Computed values

With r2SCAN+SOC, we obtain for YScSb(100) (No. 129) (thickness t = 8.6 Å) a work function of 3.5 eV.
With vdW-DF2, we obtain for the (10-11) surface of Ti2N (P-31m) (6.5 Å film) a work function of 3.4 eV.
Calculations on Hf-site Ta in a sheet of HfZr2S6 (1 out of 4) with GGA-PBEsol (remark: doubtful) yield a work function of 5.3 eV.
With GGA-PBEsol, we obtain for AuSn2Bi(11-20) (No. 160) (thickness t = 6.4 Å) a work function of 4.1 eV.
Calculations on Mg3Y3IrPt2(10-10) (No. 189) (thickness t = 12.6 Å) with HSE yield a work function of 3.0 eV.
Calculations on TiAlNb2C4(010) (No. 12) (thickness t = 7.7 Å) with HSE yield a work function of 4.3 eV.
Calculations on Sc3GeS2(001) (No. 71) (thickness t = 16.7 Å) with r²SCAN yield a work function of 2.6 eV.
With optB86b-vdW, we obtain for Mg5YAg6(001) (No. 10) (thickness t = 21.3 Å) a work function of 4.2 eV.
With HSE, we obtain for the (110) surface of Mg8La (I4/mmm) (13.6 Å film) a work function of 3.4 eV.
Calculations on a (11-20) film of BaRhTeO6 (about 8 Å thick (on the ordered crystal's own axes), with Se for the outermost O) with GGA-PBEsol yield a work function of 5.0 eV.
Calculations on La8PtAu2(110) (No. 12) (thickness t = 10.0 Å) with GGA-PBEsol yield a work function of 2.8 eV.
With vdW-DF2, we obtain for Rb2TaF2Br4(110) (No. 12) (thickness t = 17.8 Å) a work function of 3.7 eV.